First-principles data

r2SCAN predicts that S substituting for Al at the Σ3 (112)[1-10] symmetric tilt grain boundary in CsCl-type IrAl (substituting on the most open Al site, one solute atom per 0.88 nm²) (remark: not checked against measurements) has an impurity segregation energy with respect to a substitutional lattice site in bulk IrAl (negative if bound) of -1.10 eV.